First-principles data

HSE06+D3 predicts that a nanosheet of HfZr$_{2}$S$_{6}$ (#162) (1L nanosheet) has a cleaving energy of 0.2 J/m2. rVV10 gives a nanosheet of Hf$_{5}$S$_{5}$Se$_{3}$Te$_{2}$ (#8) (2-layer slab) a cleaving energy of 0.4 J/m2. PET-MAD-S 1.6+D3(BJ) (machine-learned potential) predicts that a nanosheet of N$_{2}$S$_{3}$Cl$_{2}$ (#4) (3-layer slab) has a cleaving energy of 0.4 J/m2. r2SCAN+D3(BJ) gives a nanosheet of 16H polytype of CdI$_{2}$ (#186) (3-layer slab) a cleaving energy of 0.2 J/m2. rVV10 gives a nanosheet of IrNi$_{3}$Se$_{8}$ (#164) (2-layer slab) a cleaving energy of 0.7 J/m2. SevenNet-l3i5+D3(BJ) (machine-learned potential) gives a nanosheet of Li$_{2}$PdBr$_{6}$ (#162) (3-layer slab) a cleaving energy of 0.2 J/m2.